Simulation summary

We ran HSE06 on r2SCAN geometries on an O atom (bonded to 1 In and 3 Zn; 3.90 Å from the defect) at an O vacancy holding one H (charge +1; as H on metal; the missing O was bonded to 1 In, 1 Ga and 1 Zn; nearest metals Ga at 1.8 Å, Zn at 2.1 Å, In at 2.4 Å, Zn at 3.0 Å and Ga at 3.5 Å) in amorphous InGaZnO4 (a-InGaZnO4) (remark: such values missed their lab check; a learned potential made the glass; includes a lasting rearrangement of the glass) and found that its ¹⁷O quadrupolar coupling constant C_Q is 1.86 MHz.